HSE03 predicts that L12 Rh$_{3}$Zr (ε$_{biax}$ = +2.4% in the (111) plane) (remark: without LO-TO splitting) has a highest optical phonon frequency at Γ of 213 1/cm.
DSH predicts that GaIn$_{3}$P$_{3}$As (Cm) (ε$_{biax}$ = +2.4% in the (001) plane) has a calculated bandgap of 0.9 eV.